DFT results

crystal	symmetry	case	method	remark	result
bixbyite In2O3	Ia-3	N on O's site next to interstitial H, charge +1, spin 1/2, about C1 symmetry, nucleus: In with 5 O at 2.15 to 2.23 Å and 1 N at 2.19 Å, 2.19 Å from the atom with the most spin	r2SCAN on HSE06 geometries	this charge is never the stable one; the sign means little, as η is near 1	quadrupole coupling eQVzz/h of ¹¹⁵In 118 MHz
InGaZnO4	P2/m	N on O's site, Ga and Zn ordered in rows, charge +1, spin 1, on the O site with 2 Ga and 2 Zn at a mean 1.99 Å, about Cs symmetry, nucleus: In with 6 O at 2.14 to 2.21 Å, 4.59 Å from the atom with the most spin, mean of 2 alike	hybrid DFT (HSE06)	this charge is never the stable one	quadrupole coupling eQVzz/h of ¹¹⁵In 144 MHz; field-gradient asymmetry η 0.69; net spin on the atom (in its Voronoi cell) 0.000 electrons; net s spin on the atom (in its PAW sphere) -0.001 electrons; net d spin on the atom (in its PAW sphere) 0.001 electrons